Calculated properties

## orthorhombic strontium azide (Sr(N<sub>3</sub>)<sub>2</sub>) [Fddd]
r²SCANh results
electronic permittivity: 2.78
lowest optical vibration at Γ: 57 cm⁻¹
highest vibration at Γ, with the longitudinal shift: 2281 cm⁻¹